Calculated properties

a Ge vacancy near the SiO2/strained Si0.5Ge0.5(001) interface (in-plane lattice parameter of Si) (distance into Si0.5Ge0.5 from interface 2: 9.0 Å, first coordination shell of 2 Ge and 2 Si) was studied in TASK (remark: one site in one model; a nearby site is lower; a lower state of another sort isn't counted; not converged with the cell's size; the same calculation in HSE06 missed its lab check), where its effective correlation energy U (charge 0) equals 0.50 eV and its effective correlation energy U (charge -1) equals 0.11 eV.

Within hybrid DFT (HSE06), Cd_Ga–O_P in zinc blende gallium phosphide (charge -1, spin 1/2, about C3v symmetry, nucleus: Ga with 4 P at 2.36 to 2.37 Å, 3.99 Å from the atom with the most spin, mean of 3 alike) (remark: this charge is never the stable one; probably depends on the cell's size; rough, as it's sensitive to the k-mesh; the isotropic part lacks core polarization) is found to have an isotropic ⁶⁹Ga hyperfine coupling a of 33.5 MHz and an axial ⁶⁹Ga hyperfine coupling b (A∥ = a + 2b) of 1.47 MHz.

Within DFT (r2SCAN), a freestanding 1.17 nm (111) film of hafnium nitride (HfN) (No. 225) (atomic layers: 9, termination: Hf on both faces) (remark: this method missed its lab check on elements' work functions; magnetic here, unlike the bulk, perhaps spuriously) is found to have a work function of 4.47 eV.

Within DFT (PBEsol), the antipolar Pbca phase of Hf0.5Zr0.5O2 with Na substituted on 6.25% of the cation sites and 4.69% of the O sites vacant for charge compensation (σ = 0, single SQS configuration, Hf15Zr15Na2O61) (remark: not checked against measurements) is found to have an energy relative to the polar Pca21 phase of -22.8 meV per formula unit.

the aqueous cleavage of the Hf-O bond of Hf(OH)3-OHf(OH)3 (a cluster model of HfO2) by H2SO4 (3 further explicit waters, etchant at 1 mol/L, its parts already together, an alternative to the lowest path found, a path on which the metal first binds the new group) was studied in r²SCAN-D4/SMD//B3LYP-D4 (remark: this method missed its lab check; the metal has fewer neighbors than in many solids, so may react far more easily than its film; the metal may hold too few waters; ωB97M-V's barriers on metals are below measured ones; forms with a further bridge, which can be much lower, were left out), where its Gibbs energy barrier at 25 °C (largest rise from the reactants or any minimum reached first) equals 54.6 kJ/mol.

Within HISS, interstitial H near the interface of SiO2 on the polar faces of GaN (1.8 Å into a-SiO2 from interface 1, Ga-face GaN(0001)/a-SiO2, bonded to 1 O for q = +1, to 1 Si for q = -1, EF = VBM of GaN, relative to H2 molecules) (remark: one site in one model; includes a wider rearrangement of the stack; the H stays a proton, with its electrons on the stack's own atoms; not checked against measurements) is found to have a formation energy (charge 0) of 1.58 eV.

Within PBEsol on r²SCAN geometries, Si_Al in niobium trialuminide (NbAl3) (No. 139) (most favorable crystallographically distinct site, rich conditions limited only by the pure elements or spontaneous vacancies, no other intermetallics or compounds included) (remark: not checked against measurements) is found to have a solution energy (Nb-rich, Si from bulk Si) of -0.53 eV and a solution energy (Al-rich, Si from bulk Si) of 0.04 eV.

Within HSE06-D3(BJ)//r²SCAN+rVV10, the etch step (*Ge)SiCl3 + H2O(g) → *GeH + SiCl3(OH)(g) (H2O breaking the last Si-Ge back bond) on Ge(111), with one H on each top Ge atom (1.25 nm² cell) (remark: its k-points omit Γ, so the gap may be too wide) is found to have a calculated gap of the thin slab with its surface states (before the step) of 1.82 eV, a highest occupied level of the slab (before the step, relative to vacuum) of -5.17 eV, a lowest unoccupied level of the slab (before the step, relative to vacuum) of -3.34 eV, a calculated gap of the thin slab with its surface states (at the transition state) of 1.80 eV, a calculated gap of the thin slab with its surface states (after the step, with any gaseous product gone) of 1.82 eV and a highest occupied level of the slab (after the step, with any gaseous product gone, relative to vacuum) of -4.87 eV.

Within ωB97M-V/SMD//B3LYP-D4 with no outer waters, [Sb(O2)(OH)5]²⁻ dissolved in water (octahedral, singlet, ligand bound by 1 O; ligand, in any protonation state: peroxide) is found to have a Wiberg bond order from Sb to the ligand's O of 0.56, a lowest Wiberg bond order from Sb to hydroxide of 0.54 and a highest Wiberg bond order from Sb to hydroxide of 0.59.

An O atom (bonded to 3 In and 1 Ga; 3.20 Å from the defect) at an O vacancy with one H 2.8 Å away (charge -1; as H on metal; the missing O was bonded to 2 In, 1 Ga and 1 Zn; the metals nearest to the vacant site are In at 1.5 Å, In at 2.1 Å, Zn at 2.2 Å, Ga at 2.2 Å and Ga at 3.4 Å) in amorphous In-Ga-Zn-O (In:Ga:Zn = 3:1:2) was studied in LAK on r²SCAN geometries (remark: such values missed their lab check; a learned potential made the glass; metals trap two of the electrons, and in HSE06 such forms are almost never as stable as charge +1), where its quadrupole coupling C_Q of ¹⁷O equals -2.73 MHz.

The band of the torsion of OH bonded to Si (one mode per cell) at the reacting site after the step O-H* + SiMe3(NMe2) → O-SiMe3* + HNMe2 on α-quartz SiO2(0001), geminal silanol density 9.7 nm⁻² (simulation cell of 1.4 nm²) was studied in r²SCAN+rVV10 (remark: not checked against measurements; the product may have lower forms; less sure, as it couples to atoms that were held), where its infrared intensity (per cell, field normal to the surface) equals 15 km/mol.

A Zn atom (bonded to 4 O; 3.84 Å from the defect) at two interstitial H from a split H2 (charge 0; as one H on metal and a hydroxyl; the metals nearest to either H are Zn at 1.7 Å, Zn at 1.8 Å, In at 2.7 Å, Zn at 2.7 Å and Zn at 2.7 Å) in amorphous In-Ga-Zn-O (In:Ga:Zn = 5:1:6) was studied in HSE06 on r²SCAN geometries (remark: such values missed their lab check; a learned potential made the glass), where its quadrupole coupling C_Q of ⁶⁷Zn equals 21.8 MHz.

Within rev-vdW-DF2, the band of the torsion of OH bonded to Si (mixed with the motion of the slab's own bonds; 2 modes per cell) at the reacting site before the step O-H* + MoO2Cl2 → O-MoO2Cl* + HCl on 4H-SiC(0001), with one OH on each top Si atom (1.0 nm² cell) (remark: an idealized termination; less sure, as it couples to atoms that were held) is found to have a harmonic wavenumber (intensity-weighted mean) of 611 cm-1.

Within r²SCAN on HSE06 geometries, Mo_i in wurtzite gallium nitride (No. 186) (charge +2, spin 1, about Cs symmetry, nucleus: N with 3 Ga at 1.93 to 1.96 Å and 1 Mo at 2.08 Å, 2.08 Å from the atom with the most spin) (remark: in a test radical the isotropic part was over 25% off the all-electron value) is found to have an isotropic ¹⁴N hyperfine coupling a of 4.55 MHz and an axial ¹⁴N hyperfine coupling b (A∥ = a + 2b) of -1.79 MHz.

Within DFT (r2SCAN), vacancy-mediated La diffusion in OsAl (No. 221) (Al-site substitutional–vacancy pair, vacancy also on the Al site) (remark: this method missed its lab check; an upper bound) is found to have an activation energy of diffusion at a fixed vacancy concentration of 3.64 eV.

Within r²SCAN-D4/SMD//B3LYP-D4 with no outer waters, the aqueous equilibrium [Fe(C2O4)(H2O)4] + C2O4²⁻ ⇌ [Fe(C2O4)2(H2O)2]²⁻ + 2 H2O (ligand, in any protonation state: oxalate) (remark: the same calculation in ωB97M-V/SMD missed its lab check; the method's mean absolute error on like measurements is 10.1 log units) is found to have a log10 of the binding constant at 25 °C of 10.4.

Within DFT (r2SCAN), zinc blende GaN co-doped with 8.33% Li and 8.33% P on the cation sites (σ = 0, single SQS configuration, Ga40Li4P4N48) (remark: the same calculation in HSE06 missed its lab check) is found to have a calculated band gap (counting any defect levels) of 1.1 eV.

Within r²SCAN with a full core hole, an O atom (neighbours Ga at 1.80 Å (which has 4 O), In at 2.05 Å (6 O), In at 2.16 Å (6 O); 2.2 Å from the defect) at an O vacancy (charge +2; the missing O was bonded to 1 In and 2 Ga; nearest metals Ga at 2.3 Å, In at 2.5 Å, Ga at 2.6 Å, In at 3.1 Å and In at 3.6 Å) in amorphous In-Ga-Zn-O (In:Ga:Zn = 2:1:1) (broadened by 1 eV, energy scale aligned to the experimental peak of ZnO) (remark: not checked against measurements; a learned potential made the glass) is found to have a peak cross-section of the O K-edge absorption (1st of 2 peaks) of 1.08 Mb and a peak cross-section of the O K-edge absorption (2nd of 2 peaks) of 0.36 Mb.

Within r²SCAN+rVV10 on rescaled rev-vdW-DF2 geometries, a single Hf_Al defect 2.9 Å beneath the Al-terminated NiAl(100) surface (remark: the same calculation in rev-vdW-DF2 missed its lab check on pure metals) is found to have a segregation energy (from the like site 5.7 Å deep, negative if this site is favored) of -0.25 eV.

Within DD-PBE0 on HSE06 geometries, Cl_i in diamond cubic silicon (charge 0, spin 1/2, about C2 symmetry, nucleus: Cl with 2 Si at 2.17 Å, part of the defect, 2.17 Å from the atom with the most spin) (remark: the cell is far too small for this state; sensitive to the k-mesh) is found to have a quadrupole coupling eQVzz/h of ³⁵Cl of -34.5 MHz and a net spin on the atom (in its Voronoi cell) of 0.006 electrons.

SiH3N(CH3)2 adsorbed on Si-terminated C54-TiSi2(111) precovered with 10.3 Cl per nm² (1.36 nm² cell) was studied in r²SCAN+rVV10//rev-vdW-DF2 (remark: the same calculation in rev-vdW-DF2 missed its lab check on clean surfaces; the surface itself rearranges; the layer rearranges into a lower form than its reference; it may split as it lands; an adsorbed state may be short-lived; the layer has a lower arrangement that the search missed; may include a further rebuilding of the surface; it binds differently on the clean surface), where its change in adsorption energy from the clean surface (positive if weaker) equals 0.71 eV.

Within DD-RSH-CAM, K_Al in ordered In0.5Al0.5P (No. 115) is found to have a zero phonon line (electron capture at charge -1) of 1.21 eV, a relaxation energy (electron capture at charge -1) of 0.27 eV, a mean phonon energy (electron capture at charge -1) of 32 meV, a lower bound on the Huang Rhys factor (electron capture at charge -1) of 8.5, a classical barrier to nonradiative capture (electron capture at charge -1) of 0.82 eV and an emission peak if radiative (electron capture at charge -1) of 0.94 eV.

CH3OH* dissociation to CH3O* + H* on CH2CHCH2/Mo(321) with 2.7 CH2CHCH2 species/nm² (A = 1.11 nm²) was studied in harmonic transition-state theory on rev-vdW-DF2 (remark: this method missed its lab check on clean surfaces' barriers; the layer rearranges into a higher form than its reference, and a lower one may exist), where its log10 of the backward rate constant in s⁻¹ (300 °C, per site at unit coverages) equals -3.5.

Within PBEsol on r²SCAN geometries, Os hopping between interstitial positions in molybdenum phosphide (MoP) (No. 187) (remark: not checked against measurements) is found to have a migration barrier (within the (001) plane) of 1.38 eV, a migration barrier (in all three dimensions) of 1.77 eV and a solution energy at the highest saddle (against bulk Os) of 8.19 eV.

the attack of aqueous OH⁻ that breaks the Si–Si bond of the Si cluster model SiH3-SiH3 (associative pathway, 4 additional explicit waters, etchant concentration 1 mol/L) was studied in PBE0-D3(BJ)/SMD//B3LYP-D4 (remark: this method missed its lab check), where its Gibbs energy barrier at 25 °C (largest rise from the reactants or any minimum reached first) equals 49.5 kJ/mol and its log10 of the Eyring rate per bond in s⁻¹ (25 °C, 1 mol/L of etchant) equals 4.1.

GaAs (F-43m) with Zr replacing 1.56% of the Ga atoms (3.4×10²⁰ cm⁻³) (neutral dopants on a regular lattice, r2SCAN cell of the dopant-free crystal, SOC off) was studied in DFT (r2SCAN) (remark: not checked against measurements; one dopant per cell can't show mixed charge states; dopant states pin the Fermi level, so the carrier count is an estimate), where its number of free electrons per dopant equals 0.02.

Within RPBE on r²SCAN geometries, Nb-site Bi in amorphous Ni60Nb40 (site average) (remark: not checked against measurements; a learned potential made the glass; only 1 site gave a value; sites were chosen for an easy hop of the host's atom) is found to have a binding energy to a neighbouring Nb vacancy (positive if they attract) of 0.13 eV.

Within hybrid DFT (HSE06), Ti on Hf's site next to interstitial H in HfZrO4 (Pc) (polar orthorhombic phase, Hf and Zr in alternate (001) planes, charge -3, spin 1, about C1 symmetry, nucleus: O with 2 Zr at 2.12 to 2.19 Å, 1 Ti at 2.18 Å and 1 Hf at 2.19 Å, 2.18 Å from the atom with the most spin) is found to have a net p spin on the atom (in its PAW sphere) of 0.001 electrons.

Within LAK on r²SCAN geometries, an O atom (bonded to 1 In and 2 Ga; 3.04 Å from the defect) at an O vacancy with one H 2.2 Å away (charge -1; as H on metal; the missing O was bonded to 3 Ga; the metals nearest to the vacant site are Ga at 1.6 Å, Ga at 1.6 Å, Ga at 2.5 Å, Ga at 3.2 Å and Ga at 3.3 Å) in amorphous In-Ga-Zn-O (In:Ga:Zn = 1:3:2) (remark: such values missed their lab check; a learned potential made the glass; metals trap two of the electrons, and in HSE06 such forms are almost never as stable as charge +1) is found to have a quadrupole coupling C_Q of ¹⁷O of 5.57 MHz.

Within optB86b-vdW on r²SCAN geometries, Be hopping between interstitial positions in tantalum (Ta) (No. 229) (remark: not checked against measurements; activation energies built on it missed their lab check) is found to have a migration barrier (in all three dimensions) of 0.28 eV.

adsorbed CuCl splitting into Cu* and Cl* on the Al-terminated θ-CuAl2 (001) facet precovered with 5.5 Cu per nm² (A = 1.46 nm²) was studied in rev-vdW-DF2 (remark: this method missed its lab check on clean surfaces' barriers; an adsorbed state may be short-lived; the layer has a lower arrangement that the search missed; the surface itself rearranges; the layer rearranges into a lower form than its reference; a lower path, on which other bonds change too, may exist), where its activation barrier from the adsorbed reactant equals 0.24 eV.

subsurface interstitial H under the ferromagnetic Co(0001) surface (5 H adatoms per cell (10.5 nm⁻²), the most weakly bound one moved to its preferred site between 2.15 and 4.3 Å deep while the rest remain adsorbed) was studied in rev-vdW-DF2, where its height of H above the clean surface's top atoms equals -2.96 Å, its distance from H to the nearest Co equals 1.78 Å, its distance from H to the nearest other H of the layer equals 4.65 Å, its Bader charge of H equals -0.24 e and its change in the slab's magnetic moment equals -1.5 μB.